[Fe(CN)5(H2O)]2− in water, octahedral, doublet, ligand bound by 5 C; ligand, in any protonation state: cyanide by ωB97M-V/SMD//B3LYP-D4 with no outer waters → intrinsic atomic orbital charge on Fe 1.01 e, mean intrinsic atomic orbital charge per CN ligand -0.64 e, intrinsic atomic orbital charge on the water ligand 0.18 e, intrinsic atomic orbital charge on the most positive H 0.442 e, spin population on Fe 1.09